Simulation summary

Compound  Case  Functional  Remark  Thermodynamic energy threshold E_thr at 0 K [eV]
the gas-phase dissociative ionization e⁻ + BMe(AsH3) → BMe⁺ + AsH3 + 2 e⁻  -  B2GP-PLYP-D3(BJ)//ωB97X-D3(BJ)  not checked against measurements; a ground state's spin is unsure  8.68
SiCl3CH2SiCl2⁻ formation by electron attachment to gas-phase CH2(SiCl3)2 with loss of a neutral chlorine atom  parent molecule: bis(trichlorosilyl)methane  CCSD(T)//ωB97X-D3(BJ)  not checked against measurements  2.02